DFT results

crystal, space group, case, method, nearest C–Ni separation [Å], nearest C–Si separation [Å], C offset from the nearest ideal Ni position [Å], carbon hopping distance [Å]
nickel monosilicide, Pnma, "interstitial C diffusion, at the highest saddle for diffusion along [100], C next to 2 Ni and 4 Si", DFT-r2SCAN, 1.81, 1.83, 1.24, 1.68